crystal; symmetry; system; theory; remark; effective mass of electrons [m₀]
HgZnS2; P3m1; -; GLLB-SC; -; 0.12
cubic MgZnAl4O8; F-43m, cubic; -; rSCAN; -; 0.38
2H-SnS2; -; atomically thin sheet, 1-layer-thick film; optB86b-vdW; -; 0.39
TiGeSi2N4O2; P1; -; GGA-PBE; doubtful; 1.49
orthorhombic SnHfSi2O8; Imm2, orthorhombic; -; GGA-PBE; -; 0.33
monoclinic ordered InSe0.75S0.25; Pm, monoclinic; -; PBE+D3(BJ); -; 0.09
orthorhombic ordered GeTe0.5Se0.5; Pmc21, orthorhombic; atomically thin sheet, 1-layer-thick film; GLLB-SC; doubtful; 0.12
orthorhombic Sb2Se3; Pnma, orthorhombic; atomically thin sheet, 2 layers thick; PBE+D3(BJ); doubtful; 0.19
ZrGeSi4N8; Pm; -; r²SCAN; -; 0.76
monoclinic WMo2S2Se4; Cm, monoclinic; atomically thin sheet, 2 layers thick; optB88-vdW; doubtful; 0.74
triclinic PdPtSe2S2; P-1, triclinic; -; GGA-PBE; doubtful: it relaxed to a cell whose proportions differ from the given one's by over 8%; 0.88
Mg3Zn5Te8; Cm; -; GGA-PBEsol; -; 0.11
Zn2HfSnO6; Cm; -; GGA-PBE; -; 0.29
rhombohedral Sb2SeTe2; R3m, rhombohedral; -; r²SCAN+D4; -; 0.12
trigonal Zn6P3I2Br; P31m, trigonal; -; GLLB-SC; -; 0.25
rhombohedral GaVC2; R3m, rhombohedral; -; optB86b-vdW; -; 0.56